A Pb$_{Sb}$ center in NiTiSb [F$\bar{4}$3m] (1 out of 8) was studied in PBEsol, where its density of states within about 0.4 eV of the Fermi energy equals 1.208 states/eV per atom.